| formula | symmetry | case | experimental value | theory | result |
|---|---|---|---|---|---|
| orthorhombic cesium magnesium tin phosphide (Cs2Mg3SnP4) | Ibam | temperature: 300 | - | DFT-r2SCAN | r2SCAN BTE lattice thermal conductivity along c at room temperature 0.84 W m-1 K-1 |
| monoclinic CuAlSeS | Cc | temperature: 300 | - | DFT-r2SCAN | r2SCAN BTE lattice thermal conductivity along c at room temperature 6.58 W m-1 K-1 |
| ZnAlAsS | Pmm2 | temperature: 300 | - | DFT-r2SCAN | r2SCAN BTE lattice thermal conductivity along c at room temperature 11.94 W m-1 K-1 |
| Mg4CdSe5 | Cmc21 | temperature: 300 | - | DFT-r2SCAN | r2SCAN BTE lattice thermal conductivity along c at room temperature 7.82 W m-1 K-1; r2SCAN gain in phonon thermal conductivity at room temperature with all elements monoisotopic 3.97 % |
| orthorhombic CsPN2 | Cmce | temperature: 300 | - | DFT-r2SCAN | r2SCAN BTE lattice thermal conductivity along c at room temperature 6.96 W m-1 K-1 |
| cadmium telluride | - | temperature: 300 | thermal conductivity = 0.06 W/(cm K), or 6 W/(m K) (300 K) | DFT-r2SCAN | r2SCAN BTE lattice thermal conductivity along c at room temperature 6.14 W m-1 K-1 |
| triclinic Ga2Si2O7 | P-1 | temperature: 300 | - | DFT-r2SCAN | r2SCAN BTE lattice thermal conductivity along c at room temperature 14.59 W m-1 K-1; r2SCAN gain in phonon thermal conductivity at room temperature with all elements monoisotopic 0.65 % |
| rhombohedral CdGa4As4S | R3m | temperature: 300 | - | DFT-r2SCAN | r2SCAN BTE lattice thermal conductivity along c at room temperature 9.47 W m-1 K-1 |
| rhombohedral sodium indium sulfide (NaIn5S8) | R-3m | temperature: 300, grain: 50 | - | r2SCAN+rVV10 | r2SCAN BTE lattice thermal conductivity along c at room temperature 4.96 W m-1 K-1; phonon thermal conductivity at 50 nm grain size normalized to the bulk value (r2SCAN with dispersion, 300 K) 42.4 % |
| rhombohedral bismuth tin telluride (Bi2SnTe4) | R-3m | - | - | r2SCAN+rVV10 | r2SCAN BTE lattice thermal conductivity along c at room temperature 0.60 W m-1 K-1; Λ at κ_cum/κ_L = 0.5 (r2SCAN phonon BTE, 300 K) 14.4 nm; κ_L (avg., isotopically pure, 300 K, r2SCAN-BTE) 1.17 W m-1 K-1; four-phonon scattering fraction for heat-carrying modes at room temperature from the Boltzmann transport equation with r2SCAN 10.1 % |
| tetragonal ordered Mg0.5Hg0.5Te | I-42d | temperature: 300 | - | DFT-r2SCAN | r2SCAN BTE lattice thermal conductivity along c at room temperature 0.82 W m-1 K-1 |
| Ba2InTaO6 | Fm-3m | temperature: 300 | - | DFT-r2SCAN | r2SCAN BTE lattice thermal conductivity along c at room temperature 6.59 W m-1 K-1 |
| Sr2ErNbO6 | P21/c | temperature: 300 | - | DFT-r2SCAN | r2SCAN BTE lattice thermal conductivity along c at room temperature 3.08 W m-1 K-1 |
| monoclinic mercury zinc sulfide (Hg2ZnS3) | Cc | temperature: 300 | - | r2SCAN+rVV10 | r2SCAN BTE lattice thermal conductivity along c at room temperature 0.68 W m-1 K-1 |
| orthorhombic gallium aluminum nitride (GaAl2N3) | Cmc21 | temperature: 300 | - | DFT-r2SCAN | r2SCAN BTE lattice thermal conductivity along c at room temperature 113.31 W m-1 K-1; r2SCAN gain in phonon thermal conductivity at room temperature with all elements monoisotopic 3.63 % |
| tetragonal Zn2GeTe4 | I-4 | temperature: 300 | - | DFT-r2SCAN | r2SCAN BTE lattice thermal conductivity along c at room temperature 3.75 W m-1 K-1 |
| tetragonal Cu2CdSiS4 | I-42m | temperature: 300 | - | r2SCAN+rVV10 | r2SCAN BTE lattice thermal conductivity along c at room temperature 3.81 W m-1 K-1 |
| monoclinic yttrium aluminum selenide (YAlSe3) | P21/c | temperature: 300, grain: 20 | - | DFT-r2SCAN | r2SCAN BTE lattice thermal conductivity along c at room temperature 0.90 W m-1 K-1 |
| monoclinic Ge2Te3 | C2/c | temperature: 300 | - | r2SCAN+rVV10 | r2SCAN BTE lattice thermal conductivity along c at room temperature 0.40 W m-1 K-1 |
| tetragonal AgCuZnSiTe4 | I-4 | temperature: 300 | - | r2SCAN+rVV10 | r2SCAN BTE lattice thermal conductivity along c at room temperature 3.01 W m-1 K-1 |
| beta-dicalcium silicate | P21/c | temperature: 300 | - | DFT-r2SCAN | r2SCAN BTE lattice thermal conductivity along c at room temperature 2.64 W m-1 K-1 |
| Mg3Se2S | Cmc21 | temperature: 300 | - | DFT-r2SCAN | r2SCAN BTE lattice thermal conductivity along c at room temperature 13.70 W m-1 K-1 |
| tetragonal silver zinc gallium telluride (AgZnGaTe3) | I-42d | temperature: 300 | - | DFT-r2SCAN | r2SCAN BTE lattice thermal conductivity along c at room temperature 2.27 W m-1 K-1 |
| orthorhombic copper magnesium gallium telluride (CuMgGaTe3) | C2221 | temperature: 300 | - | r2SCAN+rVV10 | r2SCAN BTE lattice thermal conductivity along c at room temperature 8.28 W m-1 K-1 |